Calculated properties

Crystal  Space group  System  measured  Theory  Result
Ga$_{4}$AsP$_{3}$  P$\bar{4}$3m, #215  -  GaP0.75As0.25 (alloy, F-43m): band gap = 2.12 eV (300 K, indirect, single-crystal epitaxial film, optical measurement)  GGA-PBE  computed electronic band gap 1.2 eV
MoAg  P2$_{1}$/m, #11  (010)-oriented surface, 8.2-Å-thick slab  -  GGA-PBEsol  E$_{vac}$ − E$_{F}$ 4.5 eV
MgZnSe$_{2}$  P3m1, #156  (11$\bar{2}$0)-oriented surface, 8.2-Å-thick slab  -  DFT-LDA  electron affinity 3.9 eV
Al  -  film, in (111) orientation,, approximately 12 Å thick, with Ti on the outermost Al sites  -  r²SCAN  E$_{vac}$ − E$_{F}$ 4.4 eV